Computed values

## amorphous gallium-zinc oxide (2:1 Ga:Zn), O atom (bonded to 1 Ga and 2 Zn; 2.79 Å from the defect) at an O vacancy holding one H (charge +1; as H on metal; the missing O was bonded to 2 Ga and 2 Zn; nearest metals Ga at 1.7 Å, Ga at 2.2 Å, Zn at 2.5 Å, Zn at 2.5 Å and Zn at 2.9 Å)
LAK on r2SCAN geometries results
remark: such values missed their lab check; a learned potential made the glass
nuclear quadrupole coupling constant C_Q of ¹⁷O: 4.96 MHz

## a-In–Ga–Zn–O with cation ratio In:Ga:Zn = 2:3:1, O atom (bonded to 1 In and 2 Ga; 3.31 Å from the defect) at an O vacancy holding one H (charge +1; as H on metal; the missing O was bonded to 2 In, 1 Ga and 1 Zn; nearest metals Ga at 2.1 Å, In at 2.2 Å, Zn at 2.3 Å, In at 2.9 Å and Ga at 3.5 Å)
HSE06 on r2SCAN geometries results
remark: such values missed their lab check; a learned potential made the glass
nuclear quadrupole coupling constant C_Q of ¹⁷O: 6.38 MHz

## amorphous indium-gallium oxide (2:1 In:Ga), O atom (bonded to 3 In; 3.04 Å from the defect) at an O vacancy holding one H (charge -1; as H on metal; the missing O was bonded to 1 In and 2 Ga; nearest metals In at 1.5 Å, Ga at 2.1 Å, Ga at 2.1 Å, In at 3.2 Å and Ga at 3.4 Å)
HSE06 on r2SCAN geometries results
remark: such values missed their lab check; a learned potential made the glass; the structure isn't a minimum in HSE06; it may ionize in a larger cell; metals trap two of the electrons, and in HSE06 such forms are almost never as stable as charge +1
nuclear quadrupole coupling constant C_Q of ¹⁷O: 4.90 MHz

## amorphous In-Zn oxide (In:Zn = 2:1), O atom (bonded to 3 In and 1 Zn; 2.97 Å from the defect) at an O vacancy holding one H (charge -1; as H on metal; the missing O was bonded to 3 In and 1 Zn; nearest metals In at 1.9 Å, In at 2.1 Å, In at 2.6 Å, Zn at 2.7 Å and In at 2.9 Å)
HSE06 on r2SCAN geometries results
remark: such values missed their lab check; a learned potential made the glass; it may ionize in a larger cell; metals trap two of the electrons, and in HSE06 such forms are almost never as stable as charge +1; the sign means little, as η is near 1
nuclear quadrupole coupling constant C_Q of ¹⁷O: -3.27 MHz

## a-In–Ga–Zn–O with cation ratio In:Ga:Zn = 3:1:1, O atom (bonded to 2 In and 1 Ga; 3.92 Å from the defect) at interstitial H (charge -1; as a hydroxyl; nearest metals Zn at 2.3 Å, In at 2.4 Å, In at 2.5 Å, In at 3.0 Å and In at 3.2 Å)
HSE06 on r2SCAN geometries results
remark: such values missed their lab check; a learned potential made the glass; it may ionize in a larger cell; metals trap two of the electrons, and in HSE06 such forms are almost never as stable as charge +1
nuclear quadrupole coupling constant C_Q of ¹⁷O: 5.17 MHz

## amorphous In-Ga oxide (In:Ga = 1:5), O atom (bonded to 3 Ga at 1.89 to 1.95 Å), defect-free, quenched sample 5
HSE06 on r2SCAN geometries results
remark: such values missed their lab check; a learned potential made the glass
nuclear quadrupole coupling constant C_Q of ¹⁷O: 6.63 MHz

## amorphous gallium-zinc oxide (1:1 Ga:Zn), O atom (bonded to 2 Ga and 1 Zn; 3.74 Å from the defect) at an O vacancy (charge 0; the missing O was bonded to 1 Ga and 2 Zn; nearest metals Ga at 1.4 Å, Zn at 1.5 Å, Zn at 1.8 Å, Ga at 3.3 Å and Ga at 3.4 Å)
HSE06 on r2SCAN geometries results
remark: such values missed their lab check; a learned potential made the glass
nuclear quadrupole coupling constant C_Q of ¹⁷O: 5.44 MHz

## a-In–Ga–Zn–O with cation ratio In:Ga:Zn = 2:1:3, O atom (bonded to 3 In and 1 Zn; 2.94 Å from the defect) at an O vacancy holding one H (charge +1; as H on metal; the missing O was bonded to 1 In and 2 Zn; nearest metals Zn at 1.8 Å, In at 2.0 Å, Zn at 2.6 Å, Zn at 3.4 Å and Zn at 3.4 Å)
r2SCAN results
remark: such values missed their lab check; a learned potential made the glass
nuclear quadrupole coupling constant C_Q of ¹⁷O: -2.80 MHz
electric field gradient asymmetry parameter: 0.51